Au4 Cr1 in C2/m | DFT (PBEsol) | minimum first-shell distance around Cr 2.828 Å | maximum first-shell Cr–neighbour separation r_max 2.877 Å